formula & space group & functional & remark & result \\
\hline
HfV2N & P4/nmm & GGA-PBEsol & - & single-crystal elastic constant C33 379.9 GPa; single-crystal elastic constant C44 30.09 GPa; Hill-averaged Poisson ratio 0.355; polycrystalline longitudinal sound velocity 5.768 km s⁻¹; isotropic aggregate VS 2.732 km s⁻¹; Debye temperature from elastic constants 394.3 K \\
AlInGa2O6 (aluminum indium gallium oxide) & Cm, no. 8 & SCAN & doubtful: it includes the strain energy of another functional's geometry & formation energy from the elements -2.23 eV atom⁻¹ \\